DFT results

We ran r²SCAN on the (102) face of ordered CdTe0.75S0.25 (I-42m) and found that its E_surf is 0.29 J m-2.
We ran r²SCAN on the (001) face of Ba1 C1 Ir2 (P4/mmm) and found that its E_surf is 0.78 J m-2.
We ran r²SCAN on the (100) surface of Sr4CdSn11O16 (P1) and found that its E_surf is 0.44 J m-2.
We ran r²SCAN+rVV10 on the (121) face of In3 S2 Sb1 (Pmn21) and found that its E_surf is 0.46 J m-2.
We ran r²SCAN on the (213) face of Ga1 Li5 N4 Zn2 (I-4) and found that its E_surf is 1.27 J m-2.
When the (110) face of cubic tin telluride is calculated with r²SCAN+rVV10, the E_surf is 0.41 J m-2.
When the (11-1) face of Nb1 O5 Sb1 (Cc) is calculated with r²SCAN+rVV10 (remark: may be polar), the E_surf is 1.45 J m-2.
When the (001) surface of Cu4ZnAl (Amm2) is calculated with r²SCAN, the E_surf is 1.29 J m-2.